{"formula": "amorphous SiO2 with 4.1 Si-CH3 per nm²", "case": "etch step (*O)2Si(CH3)2 + HCl(g) → (*O)SiCl(CH3)2 + *OH (HCl breaking the Si-O back bond), at the Si that starts bonded to O at 1.64, O at 1.65, C at 1.84 and C at 1.85 Å, whose 1.65 Å bond breaks, 1.45 nm² cell", "xc": "HSE06-D3(BJ)//r2SCAN+rVV10", "remark": "one patch of a glass that a learned potential made; one site of one small amorphous model", "theoretical electronic gap of the starting thin slab model, counting surface states [eV]": 6.96, "slab HOMO energy vs. vacuum before the reaction step [eV]": -7.94, "slab conduction band minimum (CBM) including surface states, relative to vacuum, before reaction [eV]": -0.98, "theoretical electronic gap of the thin slab model at the TS geometry, counting surface states [eV]": 6.26}
{"formula": "Cl-covered Al(111) at a coverage of 7.3 Cl atoms/nm², starting from the clean surface", "case": "A = 0.83 nm² per surface cell", "xc": "RPBE//r2SCAN+rVV10", "remark": "a rebuilt layer, which a real surface needn't reach; r2SCAN+rVV10 missed its lab check on level shifts", "E_vac − E_F [eV]": 5.15, "Φ(modified) − Φ(unmodified) [eV]": 1.13}
{"formula": "gas-phase reaction TaBr2 → TaBr + Br", "xc": "a collision-limit estimate on ωB97M-V//PBE0-D3(BJ)", "remark": "not checked against measurements; a ground state's spin is unsure; spin-orbit coupling is treated only roughly", "upper-bound log10 k(p→∞) at 200 °C, with k in s⁻¹": -31.7, "upper-bound log10 k(p→∞) at 300 °C, with k in s⁻¹": -23.3, "upper-bound log10 k(p→∞) at 400 °C, with k in s⁻¹": -17.4}
{"formula": "ruthenium cluster containing 6 atoms, supported on rhodium(111)", "case": "non-reacted adsorption configuration", "xc": "RPBE", "remark": "the same calculation in r2SCAN+rVV10 missed its lab check; its magnetic state differs between methods", "energy of the heaped or upright form less the flat-lying form [eV]": 0.75}
{"formula": "aqueous oxidation of the Si-H bond of Si(OH)-H on an edge of a ten-atom cage cut from silicon and capped with H, as on a (100) face (a cluster model of silicon) by H2O2", "case": "3 extra explicit H2O, [etchant] = 1 M, multistep oxidation pathway", "xc": "ωB97M-V/C-PCM//B3LYP-D4", "remark": "this method missed its lab check", "complexation free energy at 25 °C (reactant complex minus separated reactants) [kJ mol⁻¹]": 27.2, "ΔG of the adduct intermediate with respect to the separate reactants at 25 °C [kJ mol⁻¹]": 79.8, "ΔG‡ of TS2 for H transfer with O–H formation, Si–H cleavage and O–O cleavage at 25 °C, measured from the separated reactants [kJ mol⁻¹]": 126.6, "Gibbs free energy of the product complex relative to the separated reactants at 25 °C [kJ mol⁻¹]": -422.1}
{"formula": "In-Ga-Zn oxide (amorphous, 3:1:2 metal atomic ratio)", "case": "In atom (bonded to 5 O; 3.30 Å from the defect) at interstitial H (charge +1; as a hydroxyl; nearest metals Zn at 2.3 Å, Ga at 2.4 Å, Zn at 2.7 Å, In at 2.8 Å and Ga at 2.9 Å)", "xc": "r2SCAN", "remark": "not checked against measurements; a learned potential made the glass; without the cell's charged background, about 0.2 eV higher per unit of positive charge; with the core hole its sign may differ", "initial-state In 1s core-level binding energy shift relative to the In average in the defect-free film [eV]": 0.59, "defect-induced initial-state shift in the In 1s binding energy of the same atom [eV]": 0.35}
{"formula": "Mo(110) (clean surface)", "case": "C atom (in C4H12N2Sn; bonded to 3 H and N; one of 4 alike) of reacted Sn(NMe2)4 (split into C4H12N2Sn (on Mo) and 2 × C2H6N (on Mo)), areal coverage of 0.89 per square nanometer", "xc": "r2SCAN ΔSCF on r2SCAN+rVV10 geometries", "remark": "not checked against measurements; other products may be lower; the hole is probably overscreened in this small cell; a charge-transfer final state, so the main line may lie higher", "C 1s binding energy shift with respect to C bound to 3 H and one N in gas-phase TDMASn after adding the work function of the adsorbate-free surface [eV]": -0.20, "final-state (screening) part of the C 1s shift (relative to C bonded to 3 H and N in gaseous Sn(NMe2)4, after adding the adsorbate-free surface's work function) [eV]": -1.57}
{"formula": "interstitial Al in amorphous MgSiO3", "case": "charge q = 0, average of all cells", "xc": "r2SCAN", "remark": "a learned potential made the glass; charge or spin leaves the guest in some cells", "Bader charge of Al in the initial state of the migration [e]": 2.59, "M_tot at the migration IS [Bohr magnetons]": 1, "minimum Al–neighbour separation at the beginning of the migration path [angstrom]": 1.77, "lattice strain energy of the amorphous network before the migration jump [eV]": 10.82}